{"compound": "ZnIrBr6 (zinc iridium bromide)", "space_group": "P3", "method": "PET-OMAD-S (machine-learned potential)", "K0 [GPa]": 19}
{"compound": "P1 Sn1 Te2 Y4", "space_group": "Imma", "method": "r²SCAN", "K0 [GPa]": 66}
{"compound": "TlInF6 (thallium indium fluoride)", "space_group": "R-3", "method": "GGA-PBEsol", "K0 [GPa]": 18}
{"compound": "Fe5Pt4Co", "space_group": "P4/mmm", "method": "GGA-PBEsol", "K0 [GPa]": 228}
{"compound": "SrCuAs (strontium copper arsenide)", "space_group": "I41md", "method": "GGA-PBEsol", "K0 [GPa]": 66}
{"compound": "Mg2CdZn2S5 (magnesium cadmium zinc sulfide)", "space_group": "I-4m2", "method": "SevenNet-0 (machine-learned potential)", "K0 [GPa]": 60}
{"compound": "CaSO3", "space_group": "P21/c", "method": "MACE-MPA-0 (machine-learned potential)", "K0 [GPa]": 64}
{"compound": "Y2Ru3Ag", "space_group": "R-3m", "method": "PET-OMat-S (machine-learned potential)", "K0 [GPa]": 137}